DFT results

a-InGaZnO (In:Ga:Zn = 1:4:1), O atom (neighbours Ga at 1.87 Å (which has 5 O), Ga at 1.89 Å (5 O), In at 2.14 Å (6 O); 2.59 Å from the defect) at an O vacancy holding one H (charge -1; as H on metal; the missing O was bonded to 2 Ga; nearest metals Ga at 1.9 Å, Ga at 2.3 Å, Zn at 2.6 Å, Ga at 2.9 Å and Zn at 3.0 Å); LAK on r²SCAN geometries (remark: such values missed their lab check; a learned potential made the glass; metals trap two of the electrons, and in HSE06 such forms are almost never as stable as charge +1); ¹⁷O NMR quadrupolar coupling parameter C_Q: 3.60 MHz; quadrupolar asymmetry parameter ηQ: 0.64
Cu solute at the Σ9 (221)[11̄0] STGB in fcc Ir, substituting for Ir, 1.13 solute atoms per nm²; DFT-r2SCAN; closest Cu-Ir approach: 2.53 Å; net atomic charge of the Cu solute from Bader analysis: 0.37 e; expansion normal to the boundary relative to the clean boundary: -0.01 Å
gas-phase dissociative ionization e⁻ + Hf(OMe)4(SMe2) → Hf(OMe)3(SMe2) + OCH3⁺ (rearranged) + 2 e⁻; ωB97M-V//ωB97X-D3(BJ) (remark: not checked against measurements); thermodynamic energy threshold E_thr at 0 K: 12.30 eV
a-InGaZnO (In:Ga:Zn = 2:1:3), O atom (bonded to 4 In; 3.06 Å from the defect) at an O vacancy holding one H (charge -1; as H on metal; the missing O was bonded to 2 In and 2 Zn; nearest metals Zn at 1.7 Å, In at 1.8 Å, Zn at 2.0 Å, In at 2.4 Å and In at 3.5 Å); HSE06 on r²SCAN geometries (remark: such values missed their lab check; a learned potential made the glass; it may ionize in a larger cell; metals trap two of the electrons, and in HSE06 such forms are almost never as stable as charge +1); ¹⁷O NMR quadrupolar coupling parameter C_Q: 1.79 MHz
Cr at the [12̄10](202̄1) STGB in hcp Ru (tilt axis [12̄10], boundary plane (202̄1)), substituting for Ru 2.2 Å from the boundary plane, one solute atom per 0.72 nm²; DFT-r2SCAN (remark: this method missed its lab check); segregation energy ΔE_seg from a bulk Ru substitutional site (negative if bound): -0.06 eV
amorphous In-Ga oxide (In:Ga = 2:1), O atom (bonded to 4 In; 3.66 Å from the defect) at interstitial H (charge -1; as a hydroxyl; nearest metals Ga at 2.5 Å, In at 2.7 Å, In at 2.8 Å, In at 3.0 Å and In at 3.1 Å); DFT-r2SCAN (remark: not checked against measurements; a learned potential made the glass; it may ionize in a larger cell; metals trap two of the electrons, and in HSE06 such forms are almost never as stable as charge +1; includes a lasting rearrangement of the glass; without the cell's charged background, about 0.2 eV higher per unit of positive charge; with the core hole its sign may differ); initial-state O 1s core-level shift (CLS) from the mean O binding energy in the defect-free film: 0.38 eV; defect-induced initial-state shift in the O 1s binding energy of the same atom: -0.02 eV
ordered Mg₀.₇₅Cd₀.₂₅Te (P4̄3m), manganese substitutional on magnesium, an ordered alloy; DFT-HSE06 (remark: this method missed its lab check); single stable charge state of the dopant: 0.00 e
theta-Al₂O₃, magnesium substitutional on aluminum, charge +1, spin 1, on the Al site with 6 O at a mean 1.93 Å, about Cs symmetry, nucleus: Al with 4 O at 1.73 to 1.83 Å, 1.83 Å from the atom with the most spin, mean of 2 alike; DD-PBE0 on HSE06 geometries; quadrupole coupling constant CQ(²⁷Al): 10.7 MHz; spin density integrated over the atom's Voronoi cell: -0.003 electrons